When a-Ga-Sn-Zr-Zn-O (cation ratio Ga:Sn:Zr:Zn = 37:30:22:11) is calculated with DFT-r2SCAN (remark: a learned potential made the glass), the ε(0) is 15.0.
When amorphous Hf91Si9 oxynitride with 22% N is calculated with DFT-r2SCAN (remark: a learned potential made the glass), the ε(0) is 19.2.
When a-Al-Hf-Ti-O (cation ratio Al:Hf:Ti = 67:24:9) is calculated with DFT-r2SCAN (remark: a learned potential made the glass), the ε(0) is 13.3.
When a-Zr₂₆.₂Al₆.₅Sc₅.₈O₄₃.₁N₁₈.₅ is calculated with DFT-r2SCAN (remark: a learned potential made the glass), the ε(0) is 22.7.
When amorphous Nb40Ta37Ti23 oxide is calculated with DFT-r2SCAN (remark: a learned potential made the glass), the ε(0) is 24.1.
When a-Hf-Al-La-Zr-O (cation ratio Hf:Al:La:Zr = 42:22:19:17) is calculated with DFT-r2SCAN (remark: a learned potential made the glass), the ε(0) is 19.7.
We ran DFT-r2SCAN on amorphous germanium-selenium-sulfur (19 at.% Ge, 54 at.% Se and 27 at.% S) (remark: a learned potential made the glass) and found that its ε(0) is 6.70.
When amorphous C45Si39B16 at 2.735 g/cm³ is calculated with DFT-r2SCAN (remark: a learned potential made the glass), the ε(0) is 13.0.
We ran DFT-r2SCAN on amorphous germanium-tellurium (32 at.% Ge and 68 at.% Te) (remark: a learned potential made the glass) and found that its ε(0) is 28.5.
We ran DFT-r2SCAN on a-IGTO (Sn:In:Ga = 73:16:11) (remark: a learned potential made the glass) and found that its ε(0) is 14.1.
We ran DFT-r2SCAN on amorphous Sn64In36 oxide (remark: a learned potential made the glass) and found that its ε(0) is 14.8.
When a-Al-La-Nb-O (cation ratio Al:La:Nb = 55:29:16) is calculated with DFT-r2SCAN (remark: a learned potential made the glass), the ε(0) is 16.4.
We ran DFT-r2SCAN on a-(Zr₀.₃₂Si₀.₁₇Te₀.₅₁)O₂ (remark: a learned potential made the glass) and found that its ε(0) is 14.9.
We ran DFT-r2SCAN on amorphous Al37Si34Hf29 oxynitride with 46% N (remark: a learned potential made the glass) and found that its ε(0) is 12.6.
We ran DFT-r2SCAN on a-Al-Zr-Ga-Ti-O (cation ratio Al:Zr:Ga:Ti = 39:39:17:5) (remark: a learned potential made the glass) and found that its ε(0) is 16.3.
We ran DFT-r2SCAN on amorphous Al65B35 oxynitride with 39% N (remark: a learned potential made the glass) and found that its ε(0) is 7.56.
When a-Hf₂₁.₆Al₉.₉Zr₆.₅O₄₄N₁₈ is calculated with DFT-r2SCAN (remark: a learned potential made the glass), the ε(0) is 20.7.
We ran DFT-r2SCAN on a-Nb-Ge-Ti-O (cation ratio Nb:Ge:Ti = 70:17:13) (remark: a learned potential made the glass) and found that its ε(0) is 20.8.
We ran DFT-r2SCAN on amorphous gallium-germanium-tellurium (16 at.% Ga, 40 at.% Ge and 44 at.% Te) (remark: a learned potential made the glass) and found that its ε(0) is 24.2.
We ran DFT-r2SCAN on a-ZTO (Zn:Sn = 69:31) (remark: a learned potential made the glass) and found that its ε(0) is 13.0.
When a-Ta-Zn-O (cation ratio Ta:Zn = 71:29) is calculated with DFT-r2SCAN (remark: a learned potential made the glass), the ε(0) is 18.5.
When a-La-Y-Si-Hf-O (cation ratio La:Y:Si:Hf = 41:28:17:14) is calculated with DFT-r2SCAN (remark: a learned potential made the glass), the ε(0) is 19.0.
We ran DFT-r2SCAN on a-Al-Zr-Si-O (cation ratio Al:Zr:Si = 52:31:17) (remark: a learned potential made the glass) and found that its ε(0) is 11.0.
When a-IGZO (In:Ga:Zn = 53:37:10) is calculated with DFT-r2SCAN (remark: a learned potential made the glass), the ε(0) is 13.5.
When amorphous Si91Mg9 oxynitride with 38% N is calculated with DFT-r2SCAN (remark: a learned potential made the glass), the ε(0) is 6.24.
We ran DFT-r2SCAN on a-(B₀.₅₉Al₀.₄₁)₂O₃ (remark: a learned potential made the glass) and found that its ε(0) is 5.38.
We ran DFT-r2SCAN on a-Al-Hf-Zr-Y-O (cation ratio Al:Hf:Zr:Y = 64:15:11:10) (remark: a learned potential made the glass) and found that its ε(0) is 12.6.
We ran DFT-r2SCAN on amorphous arsenic-antimony-selenium-sulfur (8 at.% As, 31 at.% Sb, 10 at.% Se and 51 at.% S) (remark: a learned potential made the glass) and found that its ε(0) is 16.7.
When a-Al-Mg-Hf-O (cation ratio Al:Mg:Hf = 36:36:28) is calculated with DFT-r2SCAN (remark: a learned potential made the glass), the ε(0) is 12.4.
We ran DFT-r2SCAN on amorphous Ge14Si14Se58S14 (remark: a learned potential made the glass) and found that its ε(0) is 6.15.
When amorphous As31Ge20Se29S20 is calculated with DFT-r2SCAN (remark: a learned potential made the glass), the ε(0) is 10.9.
When amorphous Ga-doped GeO₂ (23 cation % Ga) is calculated with DFT-r2SCAN (remark: a learned potential made the glass), the ε(0) is 6.86.